Simulation summary

compound	space group	case	method	remark	axial hyperfine parameter b of ⁹¹Zr (defined by A∥ = a + 2b) [MHz]
HfZrO4	Pc	N on O's site next to Sc on Hf's site, polar orthorhombic phase, Hf and Zr in alternate (001) planes, charge +3, spin 1/2, on the O site with 2 Hf and 1 Zr at a mean 2.11 Å, about C1 symmetry, nucleus: Zr with 7 O at 2.09 to 2.31 Å, 3.06 Å from the atom with the most spin	HSE	the isotropic part lacks core polarization	-3.39
m-zirconium oxide	-	complex formed by a C atom occupying an O lattice site and an Al atom occupying a Zr lattice site, charge +2, spin 1/2, on the O site with 3 Zr at a mean 2.09 Å, about C1 symmetry, nucleus: Zr with 7 O at 2.03 to 2.36 Å, 3.41 Å from the atom with the most spin	DD-PBE0 on HSE06 geometries	the isotropic part lacks core polarization	-1.08